First-principles data

Compound & Symmetry & System & Method & Remark & Result \\
\hline
orthorhombic Si$_2$CN$_4$ (silicon carbodiimide nitride) & Aea2, #41 & W replacing Si & r²SCAN & the spin is unsure & m$_{loc}$(W), q = +1, PAW-sphere projection 0.80 μB; m$_{loc}$(W), q = 0, PAW-sphere projection 1.57 μB; m$_{loc}$(W), q = -3, PAW-sphere projection 0.75 μB \\
amorphous Ga-Zn mixed oxide with a molar Ga-to-Zn ratio of 5:1 & - & O atom (bonded to 3 Ga and 1 Zn; 3.02 Å from the defect) at interstitial H (charge -1; as H on metal; nearest metals Ga at 1.6 Å, Ga at 2.7 Å, Ga at 3.2 Å, Ga at 3.2 Å and Zn at 3.4 Å) & HSE06 on r²SCAN geometries & such values missed their lab check; a learned potential made the glass; usually not the lowest form at this charge; includes a lasting rearrangement of the glass & electric quadrupole coupling constant C_Q of the O-17 nucleus 3.54 MHz \\